At the r2SCAN meta-GGA level, a (101) film of ScZrSe (about 10 Å thick (on the ordered crystal's own axes), with Ga for the outermost Sc) shows a work function Φ of 4.12 eV.
According to GAM, the Ga2Rh2Sr(010) surface [Fddd] (7.8 Å thick film) has a work function Φ of 3.75 eV.
At the HSE06 hybrid DFT level, the Ga2Ti2Y(100) surface [I4/mmm] (6.0 Å thick film) shows a work function Φ of 3.55 eV.
According to HSE06 hybrid DFT, the ZnTa2Ti2(001) surface [Fmmm] (11.0 Å thick film) has a work function Φ of 5.15 eV.
According to HSE06 hybrid DFT, the Al2Cu3NiHf2(11-20) surface [P3m1] (10.4 Å thick film) has a work function Φ of 4.52 eV.
At the DFT (PBEsol) level, the (110) surface of AuSn4 [I41/a] (4.4 Å film) shows a work function Φ of 4.29 eV.
At the r2SCAN meta-GGA level, the (110) surface of Zr2ZnIn [P4/mmm] (8.6 Å film) shows a work function Φ of 3.82 eV.
At the DFT (PBEsol) level, the Co3Y2Ge(10-10) surface [P6_3/mmc] (4.5 Å thick film) shows a work function Φ of 3.07 eV.
According to HISS, the In3Sc2(100) surface [P4/m] (3.5 Å thick film) has a work function Φ of 3.87 eV.
At the r2SCAN meta-GGA level, the RhLa2Se(11-20) surface [R-3m] (6.2 Å thick film) shows a work function Φ of 3.01 eV.
At the r2SCAN meta-GGA level, the Ga2AgSc8(110) surface [C2/m] (4.4 Å thick film) shows a work function Φ of 3.21 eV.
According to HSE06 hybrid DFT, the AlCo2Si(110) surface [P4/mmm] (15.2 Å thick film) has a work function Φ of 4.99 eV.
According to HSEsol, the (100) surface of MgLaCu2Al [I-4m2] (6.2 Å film) has a work function Φ of 3.40 eV.
According to r2SCAN meta-GGA, the CuAg3Co2(11-20) surface [P3m1] (4.0 Å thick film) has a work function Φ of 4.27 eV.
At the r²SCAN+rVV10 level, the Ni4YSb2(100) surface [P4_2/mnm] (11.1 Å thick film) (remark: doubtful: the cells may differ in a second way, such as a distortion that only some of them made, so their differences needn't come from the stated change) shows a work function Φ of 4.13 eV.
At the HSE06 hybrid DFT level, the (001) surface of Ti2BN [Cmcm] (7.5 Å film) shows a work function Φ of 3.38 eV.